We ran DFT-HSE06 on a Si dangling bond back-bonded to two Si atoms and one O atom near the interface of the HfO₂/nitrided SiO₂/Si(001) stack (0.4 Å inside the Si from interface 4, where its bottom (001) surface meets SiO₂) (remark: one site in one model; this method missed its lab check) and found that its Fermi contact coupling of 29Si at the atom carrying the most spin, charge state 0 is -480.9 MHz.